First-principles data

Formula, Symmetry, Case, Method, Remark, Net moment [μB per atom]
MnO, "R-3m, No. 166", "(0001) plane strained biaxially by -3.6%, remaining dimensions unchanged", DFT-r2SCAN, -, 0.0
YV2O6, "P-31m, No. 162", -, TPSS, -, 0.1
CsCrSb2S7, "C2, No. 5", 120° magnetic spiral, DFT-PBEsol, -, 0.0
Hf4Fe3Pt, "Pmmm, No. 47", -, DFT-PBEsol, -, 0.2
CdCrF6, R-3, -, LDA+U, -, 0.2
B2 MnRh, -, all spins aligned parallel, DFT-PBEsol, -, 2.0
MnFe4Pt3Pd4, "Pmmm, No. 47", "+1.5% shear, axes [100] and [010]", DFT-r2SCAN, not the ground state, 1.6
TiRhCoTl, "F-43m, No. 216", -, WC, -, 0.3
Co2SbO6, "P-31m, No. 162", -, DFT-HSE06, -, 0.1
Eu2Zn2GeSn, P-6m2, -, LDA+U, -, 2.3
SrCoInO6, P-31c, -, DFT-PBEsol, doubtful: two programs disagree under PBEsol, 0.4
MnCoPd2Ni2, "P2/m, No. 10", [010] axis strained uniaxially by -1.5%, PBEsol+SOC, -, 1.2